DFT results

formula	symmetry	case	functional	result
Al2Cd2Li	P4/nmm, No. 129	-	PET-OMAD-S (machine-learned potential)	minimum optical phonon frequency ω_min at the Γ point (imaginary modes negative) 36.09 cm⁻¹
Mg3SSe2	I-4m2	-	GGA-PBEsol	minimum optical phonon frequency ω_min at the Γ point (imaginary modes negative) 67.56 cm⁻¹; ⟨ε_∞⟩ 4.542; polarization-averaged long-wavelength refractive index 2.131; n_e − n_o 0.001
CdS6Sr2Te	I4/m, No. 87	-	PET-OMat-S (machine-learned potential)	minimum optical phonon frequency ω_min at the Γ point (imaginary modes negative) -150.4 cm⁻¹
Hg2ZnS3	P3m1	on the lattice of Cd2ZnS3	GGA-PBE	minimum optical phonon frequency ω_min at the Γ point (imaginary modes negative) 19.92 cm⁻¹